DFT results

Calculations on ScMg2In5 (space group #139) with r2SCAN meta-GGA yield a real permittivity ε′ at 633 nm of -24 and an imaginary permittivity ε″ at 633 nm of 23.
With r²SCAN+rVV10, we obtain for TlZnScCl6 (space group #163) a size of the Cl NMR quadrupolar coupling CQ of 13.2 MHz and a highest nuclear quadrupole resonance frequency of chlorine of 6.73 MHz.
With r2SCAN meta-GGA, we obtain for Cr3GaC2 (space group #194) a C 2p orbital occupancy per atom of 3.3 and an occupied C 2p band centre relative to EF of -4.38 eV.
Calculations on NaCuCrTe3 (space group #11) with r²SCAN+rVV10 yield a closest Cu–Te contact distance of 2.58 angstrom, a closest Cr–Te contact distance of 2.73 angstrom and a closest Na–Te contact distance of 3.23 angstrom.
Calculations on CdGaAlTeS3 (space group #1) with r²SCAN+rVV10 yield a Cd 4d orbital occupancy per atom of 10, a Cd 4d-band center vs. VBM (occupied states) of -7.88 eV, a Ga 4s orbital occupancy per atom of 1.0, a Ga 4s-band center vs. VBM (occupied states) of -7.35 eV, a Ga 4p orbital occupancy per atom of 1.8 and an Al 3p orbital occupancy per atom of 1.7.
With r2SCAN meta-GGA, we obtain for Sr2CaAu4Zn3 (space group #115) an interband part of Im ε(ω) at a photon energy of 3 eV of 4.7 and an interband part of Im ε(ω) at a photon energy of 5 eV of 4.0.
With r2SCAN meta-GGA, we obtain for SrScCmO4 (space group #36) a Sc 3d orbital occupancy per atom of 1.3, a Sc 3d-band center vs. VBM (occupied states) of -2.44 eV, a Cm 6d PDOS per atom integrated over occupied states of 1.2, a center of gravity of occupied Cm 6d states relative to the valence band edge Ev of -2.31 eV, a Cm 5f PDOS per atom integrated over occupied states of 7.1 and a center of gravity of occupied Cm 5f states relative to the valence band edge Ev of -1.02 eV.
With r2SCAN meta-GGA, we obtain for Sc2TiIr5B2 (space group #127) a formation enthalpy of -0.97 eV atom⁻¹.
Calculations on C10H16B2Cl6P2 (space group Cmc21) with r²SCAN+rVV10 yield an electron effective mass mn* (density of states) of 6.8 m_0, a CB effective density of states at 300 K of 4.4e+20 cm^-3, an E_CB2 − E_CB1 of 0.00 eV, a valence-band hole effective mass of 8.6 m_0, a hole density-of-states effective mass of 7.7 m_0 and an effective density of states in the valence band at 300 K of 5.3e+20 cm^-3.
Calculations on C8H8Cl2CoN2S2 (space group #15) with r²SCAN+rVV10 yield a calculated energy band gap of 1.48 eV.
When MnS2 (hauerite, Pa-3) is measured, the refractive index is 2.69 (at 671 nm). When MnS2 (hauerite, pyrite type, Pa-3) is measured, the electronic permittivity is 6.139 (infrared spectrum). Calculations on MnS2 (manganese disulphide) (space group #14) with r²SCAN shifted to the HSE06 gap yield a RI (long-wavelength limit) of 4.09, an electronic contribution to the dielectric constant of 16.7, a refractive index n (λ = 589 nm) of 5.04, a Δn (long-wavelength limit) of 0.313, a double refraction for 589 nm light of 1.139 and a direct absorption edge (α = 1 μm⁻¹) of 1.70 eV.
Calculations on RbMnRuCl6 (space group #149) with r²SCAN+U+rVV10 yield a formation enthalpy of -1.36 eV atom⁻¹.
With r2SCAN meta-GGA, we obtain for Ni5AlP (space group #123) a bulk modulus of 206 GPa.
With r2SCAN meta-GGA, we obtain for TiNi (titanium nickelide) (space group #62) a mean Bader atomic volume of titanium of 10.3 Å3 and a mean Bader atomic volume of nickel of 16.4 Å3.
With r2SCAN meta-GGA, we obtain for HoIr3B2 (space group #191) an absorption cross section per unit volume of a small sphere in water from 400 to 700 nm of 14 μm²/μm³ and an absorption cross section per unit volume of a small sphere in water from 700 to 1350 nm of 4.8 μm²/μm³.
With r²SCAN+rVV10 shifted to the HSE06 gap, we obtain for RbPaSnS4 (space group #74) a calculated excess of the optical onset over the energy gap of 0.72 eV, a direct absorption edge (α = 10 μm⁻¹) of 3.07 eV, a direct absorption coefficient at 589 nm of 0.85 per μm and an ideal solar cell efficiency for a 0.5 μm thick absorber with direct absorption only of 13.7 %.